Calculated properties

Task: estimate the HSE06 on r2SCAN geometries result for a Zn atom (bonded to 4 O; 3.98 Å from the defect) at interstitial H (charge -1; as H on metal; nearest metals Ga at 1.7 Å, Zn at 1.7 Å, Zn at 2.8 Å, Ga at 3.1 Å and Zn at 3.2 Å) in InGaZnO4 in the amorphous state (remark: such values missed their lab check; a learned potential made the glass; usually not the lowest form at this charge).
Answer: ⁶⁷Zn quadrupole coupling C_Q (eQV_zz/h) -18.2 MHz

Q: What does DFT-r2SCAN give for a Zn atom (bonded to 5 O at 1.96 to 2.20 Å) in amorphous In-Zn-O with In:Zn = 1:5 (quenched, defect-free, sample ID 2) (remark: such values missed their lab check; a learned potential made the glass)?
A: The ⁶⁷Zn quadrupole coupling C_Q (eQV_zz/h) is 17.7 MHz and the EFG tensor asymmetry is 0.58.

Q: What does LAK on r2SCAN geometries give for a Zn atom (with a share of the trapped electrons; neighbours O at 1.96, 2.05 and 2.07 Å; nearest metal In at 2.67 Å; 2.99 Å from the defect) at interstitial H (charge -1; as a hydroxyl; nearest metals Ga at 2.4 Å, Zn at 2.6 Å, In at 2.9 Å, Zn at 3.0 Å and Zn at 3.0 Å) in amorphous InGaZnO_x (In/Ga/Zn molar ratio 1/3/2) (remark: such values missed their lab check; a learned potential made the glass; metals trap two of the electrons, and in HSE06 such forms are almost never as stable as charge +1; includes a lasting rearrangement of the glass)?
A: The ⁶⁷Zn quadrupole coupling C_Q (eQV_zz/h) is -17.7 MHz and the EFG tensor asymmetry is 0.64.

Q: What does DFT-r2SCAN give for a Zn atom (bonded to 4 O at 1.95 to 2.09 Å) in amorphous InGaZnO_x (In/Ga/Zn molar ratio 2/1/2) (quenched, defect-free, sample ID 3) (remark: such values missed their lab check; a learned potential made the glass; the sign means little, as η is near 1)?
A: The ⁶⁷Zn quadrupole coupling C_Q (eQV_zz/h) is 18.2 MHz and the EFG tensor asymmetry is 0.93.

Q: What does DFT-r2SCAN give for a Zn atom (bonded to 4 O; 3.12 Å from the defect) at an O vacancy (charge +2; the missing O was bonded to 1 In and 3 Zn; nearest metals In at 2.0 Å, Zn at 2.4 Å, Zn at 2.4 Å, Zn at 2.5 Å and Zn at 3.1 Å) in amorphous In-Ga-Zn oxide (In:Ga:Zn = 1:1:4) (remark: such values missed their lab check; a learned potential made the glass)?
A: The ⁶⁷Zn quadrupole coupling C_Q (eQV_zz/h) is 18.1 MHz and the EFG tensor asymmetry is 0.68.

Task: estimate the LAK on r2SCAN geometries result for a Zn atom (neighbours O at 1.83, 1.91 and 2.20 Å; H at 1.65 Å; nearest metal Ga at 2.74 Å; 1.65 Å from the defect) at an O vacancy holding one H (charge +1; as H on metal; the missing O was bonded to 1 In and 3 Zn; nearest metals Zn at 1.8 Å, In at 2.1 Å, Zn at 2.3 Å, Zn at 2.5 Å and Zn at 3.6 Å) in amorphous InGaZnO_x (In/Ga/Zn molar ratio 1/1/2) (remark: such values missed their lab check; a learned potential made the glass).
Answer: ⁶⁷Zn quadrupole coupling C_Q (eQV_zz/h) 33.7 MHz and EFG tensor asymmetry 0.76

Q: What does HSE06 on r2SCAN geometries give for a Zn atom (bonded to 4 O at 1.92 to 1.99 Å) in amorphous Ga-Zn-O with Ga:Zn = 1:5 (quenched, defect-free, sample ID 1) (remark: such values missed their lab check; a learned potential made the glass)?
A: The ⁶⁷Zn quadrupole coupling C_Q (eQV_zz/h) is 15.7 MHz.

Task: estimate the LAK on r2SCAN geometries result for a Zn atom (bonded to 4 O; 3.61 Å from the defect) at an O vacancy (charge 0; the missing O was bonded to 1 In and 2 Ga; nearest metals In at 1.4 Å, Ga at 2.0 Å, Ga at 2.5 Å, Zn at 3.5 Å and Ga at 3.5 Å) in amorphous In-Ga-Zn oxide (In:Ga:Zn = 2:3:1) (remark: such values missed their lab check; a learned potential made the glass).
Answer: ⁶⁷Zn quadrupole coupling C_Q (eQV_zz/h) -23.1 MHz

Task: estimate the HSE06 on r2SCAN geometries result for a Zn atom (bonded to 5 O; to 4 O without the defect; 2.20 Å from the defect) at interstitial H (charge -1; as a hydroxyl; nearest metals Zn at 2.2 Å, In at 2.5 Å, In at 2.7 Å, Ga at 3.3 Å and Ga at 3.3 Å) in amorphous In-Ga-Zn oxide (In:Ga:Zn = 3:1:2) (remark: such values missed their lab check; a learned potential made the glass; the structure isn't a minimum in HSE06; it may ionize in a larger cell; metals trap two of the electrons, and in HSE06 such forms are almost never as stable as charge +1; includes a lasting rearrangement of the glass).
Answer: ⁶⁷Zn quadrupole coupling C_Q (eQV_zz/h) 15.9 MHz

Q: What does DFT-r2SCAN give for a Zn atom (bonded to 4 O at 1.93 to 2.04 Å) in amorphous In-Zn-O with In:Zn = 1:3 (quenched, defect-free, sample ID 3) (remark: such values missed their lab check; a learned potential made the glass)?
A: The ⁶⁷Zn quadrupole coupling C_Q (eQV_zz/h) is 23.1 MHz and the EFG tensor asymmetry is 0.46.

Task: estimate the HSE06 on r2SCAN geometries result for a Zn atom (bonded to 4 O; 2.56 Å from the defect) at interstitial H (charge -1; as a hydroxyl; nearest metals Zn at 2.5 Å, Zn at 2.6 Å, In at 2.7 Å, Ga at 3.0 Å and Zn at 3.0 Å) in amorphous InGaZnO_x (In/Ga/Zn molar ratio 1/3/6) (remark: such values missed their lab check; a learned potential made the glass; it may ionize in a larger cell; metals trap two of the electrons, and in HSE06 such forms are almost never as stable as charge +1; includes a lasting rearrangement of the glass; the sign means little, as η is near 1).
Answer: ⁶⁷Zn quadrupole coupling C_Q (eQV_zz/h) -26.5 MHz

Q: What does LAK on r2SCAN geometries give for a Zn atom (neighbours O at 1.92, 1.99, 2.07 and 2.21 Å; H at 1.68 Å; nearest metal Zn at 2.77 Å; 1.68 Å from the defect) at interstitial H (charge -1; as H on metal; nearest metals Zn at 1.7 Å, In at 1.7 Å, Zn at 2.5 Å, In at 3.1 Å and In at 3.3 Å) in amorphous In-Ga-Zn oxide (In:Ga:Zn = 5:1:3) (remark: such values missed their lab check; a learned potential made the glass; usually not the lowest form at this charge)?
A: The ⁶⁷Zn quadrupole coupling C_Q (eQV_zz/h) is 25.6 MHz and the EFG tensor asymmetry is 0.47.

Task: estimate the HSE06 on r2SCAN geometries result for a Zn atom (bonded to 4 O; 3.32 Å from the defect) at an O vacancy holding one H (charge -1; as H on metal; the missing O was bonded to 1 In and 2 Zn; nearest metals Zn at 1.8 Å, Zn at 2.0 Å, In at 2.2 Å, In at 3.2 Å and Zn at 3.3 Å) in amorphous In-Zn-O with In:Zn = 1:2 (remark: such values missed their lab check; a learned potential made the glass; it may ionize in a larger cell; metals trap two of the electrons, and in HSE06 such forms are almost never as stable as charge +1).
Answer: ⁶⁷Zn quadrupole coupling C_Q (eQV_zz/h) 26.2 MHz

Q: What does LAK on r2SCAN geometries give for a Zn atom (with a share of the trapped electrons; neighbours O at 2.02, 2.02 and 2.05 Å; nearest metal In at 2.71 Å; 1.7 Å from the defect) at an O vacancy (charge 0; the missing O was bonded to 2 In and 3 Zn; nearest metals Zn at 1.7 Å, In at 2.0 Å, Zn at 2.2 Å, Zn at 2.6 Å and In at 2.6 Å) in amorphous In-Zn oxide (In:Zn = 1:1) (remark: such values missed their lab check; a learned potential made the glass)?
A: The ⁶⁷Zn quadrupole coupling C_Q (eQV_zz/h) is 15.1 MHz and the EFG tensor asymmetry is 0.62.

Q: What does LAK on r2SCAN geometries give for a Zn atom (neighbours O at 1.96, 1.99 and 2.01 Å; H at 1.75 Å; nearest metal Zn at 3.23 Å; 1.75 Å from the defect) at an O vacancy holding one H (charge +1; as H on metal; the missing O was bonded to 1 In, 1 Ga and 2 Zn; nearest metals Zn at 1.9 Å, In at 2.0 Å, Ga at 2.9 Å, Zn at 3.5 Å and Zn at 3.6 Å) in amorphous InGaZnO_x (In/Ga/Zn molar ratio 5/1/6) (remark: such values missed their lab check; a learned potential made the glass; includes a lasting rearrangement of the glass)?
A: The ⁶⁷Zn quadrupole coupling C_Q (eQV_zz/h) is -20.6 MHz and the EFG tensor asymmetry is 0.69.

Task: estimate the LAK on r2SCAN geometries result for a Zn atom (bonded to 5 O; 3.60 Å from the defect) at interstitial H (charge -1; as a hydroxyl; nearest metals Zn at 2.2 Å, In at 2.6 Å, Zn at 2.9 Å, In at 3.1 Å and In at 3.1 Å) in amorphous In-Zn-O with In:Zn = 2:1 (remark: such values missed their lab check; a learned potential made the glass; the structure isn't a minimum in HSE06; it may ionize in a larger cell; metals trap two of the electrons, and in HSE06 such forms are almost never as stable as charge +1; includes a lasting rearrangement of the glass).
Answer: ⁶⁷Zn quadrupole coupling C_Q (eQV_zz/h) 12.8 MHz